Computed values

Crystal	System	Method	Remark	Result
α-quartz SiO2(0001) surface with 9.7 F atoms/nm²	etch step (*O)2SiF2 + CF2(g) → (*O)SiF2-CF2-*O (CF2 inserting into the Si-O back bond), supercell cross-section 1.44 nm²	r2SCAN+rVV10	this method missed its lab check on barriers	barrier height ΔE‡ above the adsorbed pre-reaction complex 0.70 eV; relative TS energy (separated reactants = 0) 0.45 eV; reverse activation energy 1.15 eV; overall activation barrier ΔE‡ (largest uphill difference between any state and a subsequent one) 0.70 eV
Si(100)-(2×1), with one H on each dimer atom	etch step (*Si)2SiF2 + F(g) → (*Si)SiF3 + *Si• (F• breaking the Si-Si back bond; once the site has reacted with 1 HF), 1.18 nm² cell	r2SCAN+rVV10	this method missed its lab check on barriers; no saddle was found; semilocal DFT tends to lower or remove radicals' barriers; the path was followed in a higher electronic state	activation energy referenced to the starting configuration of the path 0.00 eV